Simulation summary

## InPt₂Sc₃(101) surface (P4/mmm), d_slab = 9.4 Å
HISS results
work function φ: 3.83 eV

## Ni₅Cr(101) surface (P4/mmm), d_slab = 9.5 Å
GGA-PBEsol results
work function φ: 4.72 eV

## Rh₃ScY₂(110) surface (P4/mmm), d_slab = 9.3 Å
GGA-PBEsol results
work function φ: 3.72 eV

## NbMoN (P4/nmm), (100) surface, 6.1 Å film
r²SCAN results
work function φ: 3.63 eV

## TiRh5 (Cmmm), (100) surface, 7.6 Å film
r²SCAN results
work function φ: 4.70 eV

## Al₂Ru₃Ti, (010)-oriented film, thickness ≈ 13 Å, indexed as {110} in the underlying cubic cell
DFT-LDA results
work function φ: 4.93 eV

## LaYRuPd (F-43m), (110) surface, 4.9 Å film
GGA-PBEsol results
work function φ: 3.12 eV

## Te (Pm-3m), (001) surface, 9.5 Å film
HSE12s+SOC results
remark: doubtful
work function φ: 4.54 eV
expt.: Te (P3121): work function = 4.73 eV (approximate, photoelectric threshold)

## Al₂Co₂Ti, (100)-oriented film, roughly 11 angstroms thick
r²SCAN results
remark: doubtful
work function φ: 3.82 eV

## Co₅ZrHf₄(110) surface (P4/mmm), d_slab = 4.4 Å
HSE results
remark: doubtful
work function φ: 4.07 eV

## Pt₃Nb, (100)-oriented film, roughly 9 angstroms thick
rMS-RPBEl results
work function φ: 4.92 eV

## Al₃PdSr(100) surface (I4mm), d_slab = 10.8 Å
optB88-vdW results
work function φ: 3.92 eV

## MoTaO₄(100) surface (Cmmm), d_slab = 3.5 Å
GGA-PBEsol results
work function φ: 6.15 eV

## In6GaBi2, (001) film, about 8 Å thick (on the ordered crystal's own axes), with Hg for the outermost In
AM05 results
work function φ: 3.80 eV

## FeVTa₂(110) surface (Fm3̄m), d_slab = 10.8 Å
HSE results
work function φ: 4.68 eV

## MoW₂Ge₂Si₄(110) surface (I4mm), d_slab = 4.6 Å
HSE results
work function φ: 4.52 eV